Simulation summary

With r2SCAN, we obtain for As1 Ca3 Pt8 (space group R3m, No. 160) a reflectivity for light of wavelength 450 nm of 54 %, a reflectivity for light of wavelength 550 nm of 56 %, a reflectivity for light of wavelength 633 nm of 55 % and a reflectivity for light of wavelength 650 nm of 56 %.
Calculations on Au3 Sn1 Sr2 (space group Pmm2, No. 25) with r2SCAN yield a reflectivity for light of wavelength 450 nm of 46 %, a reflectivity for light of wavelength 550 nm of 43 %, a reflectivity for light of wavelength 633 nm of 50 % and a reflectivity for light of wavelength 650 nm of 51 %.
Calculations on P3 Y1 Zr2 (space group Immm, No. 71) with r2SCAN yield a reflectivity for light of wavelength 450 nm of 36 %, a reflectivity for light of wavelength 550 nm of 32 %, a reflectivity for light of wavelength 633 nm of 30 % and a reflectivity for light of wavelength 650 nm of 31 %.
Calculations on Mg1 Ni1 Sr1 (space group Immm, No. 71) with r2SCAN yield a reflectivity for light of wavelength 450 nm of 57 %, a reflectivity for light of wavelength 550 nm of 61 %, a reflectivity for light of wavelength 633 nm of 61 % and a reflectivity for light of wavelength 650 nm of 62 %.
Calculations on HfZrPtCu (space group Amm2) with r2SCAN yield a reflectivity for light of wavelength 450 nm of 43 %, a reflectivity for light of wavelength 550 nm of 53 %, a reflectivity for light of wavelength 633 nm of 57 % and a reflectivity for light of wavelength 650 nm of 58 %.
With r2SCAN, we obtain for La3 Rh3 Zn1 (space group Cmcm, No. 63) a reflectivity for light of wavelength 450 nm of 51 %, a reflectivity for light of wavelength 550 nm of 51 %, a reflectivity for light of wavelength 633 nm of 54 % and a reflectivity for light of wavelength 650 nm of 54 %.
With r2SCAN, we obtain for La2Pt4ZnAs3 (space group P-4m2) a reflectivity for light of wavelength 450 nm of 45 %, a reflectivity for light of wavelength 550 nm of 46 %, a reflectivity for light of wavelength 633 nm of 47 % and a reflectivity for light of wavelength 650 nm of 47 %.
With r2SCAN, we obtain for Ag4 Ca1 Zn2 (space group I4/mmm, No. 139) a reflectivity for light of wavelength 450 nm of 70 %, a reflectivity for light of wavelength 550 nm of 75 %, a reflectivity for light of wavelength 633 nm of 79 % and a reflectivity for light of wavelength 650 nm of 80 %.
Calculations on Mg2 Sn3 Y1 (space group Cmmm, No. 65) with r2SCAN yield a reflectivity for light of wavelength 450 nm of 63 %, a reflectivity for light of wavelength 550 nm of 61 %, a reflectivity for light of wavelength 633 nm of 66 % and a reflectivity for light of wavelength 650 nm of 67 %.
Calculations on Ge1 N2 S1 Ti4 (space group P$\bar{6}$m2, No. 187) with r2SCAN yield a reflectivity for light of wavelength 450 nm of 47 %, a reflectivity for light of wavelength 550 nm of 58 %, a reflectivity for light of wavelength 633 nm of 59 % and a reflectivity for light of wavelength 650 nm of 59 %.
With r2SCAN, we obtain for Mn4 Mo1 W1 (space group F$\bar{4}$3m, No. 216) a reflectivity for light of wavelength 450 nm of 56 %, a reflectivity for light of wavelength 550 nm of 58 %, a reflectivity for light of wavelength 633 nm of 59 % and a reflectivity for light of wavelength 650 nm of 59 %.
Calculations on Pt (space group Fm-3m) with r2SCAN yield a reflectivity for light of wavelength 450 nm of 72 %, a reflectivity for light of wavelength 550 nm of 78 %, a reflectivity for light of wavelength 633 nm of 79 % and a reflectivity for light of wavelength 650 nm of 80 %.